DFT (r2SCAN) predicts that ScZrZn (space group Cmcm) has a C_abs/V of a small sphere in water (400–700 nm) of 18 μm²/μm³ and a C_abs/V of a small sphere in water (700–1350 nm) of 4.5 μm²/μm³.
hybrid DFT (HSE06) predicts that C22H28N6O8Zn (space group P-1) has a calculated direct band gap of 3.69 eV and a calculated E_g^SOC of 3.69 eV.
DFT (r2SCAN) gives La3WO6(BO3) (space group P63) a La 5d electron count per atom (filled states) of 1.1, an occupied La 5d band center relative to the valence band maximum of -2.50 eV, a La 4f electron count per atom (filled states) of 0.2, an occupied La 4f band center relative to the valence band maximum of -1.46 eV, a W 5d electron count per atom (filled states) of 3.0 and an occupied W 5d band center relative to the valence band maximum of -3.95 eV.
DFT (r2SCAN) predicts that Cs3MgBr5 (space group I4/mcm) has a non-SOC r2SCAN band gap of 4.67 eV.